Computed values

Task: estimate the r²SCAN+rVV10 result for the (110) surface of Ba2YNbO6 in Fm-3m (9.0 Å film).
Answer: conduction band minimum below the vacuum level 2.9 eV